| Compound | Symmetry | System | Method | Remark | Ionization potential (IP) [eV] |
|---|---|---|---|---|---|
| Si (110) | - | 17.4 Å film, hydrogen-capped | HSE06 | - | 5.0 |
| BiSbSTe2 | R3m | sheet, 3 layers | PBEsol+D3(BJ) | doubtful | 4.8 |
| cubic Mg2Sn (111) | - | 7.9 Å film | PBE | - | 3.5 |
| InAs | - | (110) film, about 9 Å thick, with Sb for the outermost As | HSE06@PBE | - | 4.7 |
| K3SbS4 (001) | #217 | 15.3 Å film | PBEsol | - | 5.8 |
| HfGeO4 | I41/a | (001) surface, 10.6 Å film | PBEsol | - | 7.6 |
| theta-Al2O3 (110) | - | 8.5 Å film | PBEsol | - | 6.5 |
| Zn2SeS (100) | #31 | 5.8 Å film | PBE | - | 6.1 |